Compound, Case, Method, Ionization potential [eV]
In2HfO5, "(001) film, about 11 Å thick (on the ordered crystal's own axes), with Sc for the outermost In", PBEsol, 5.35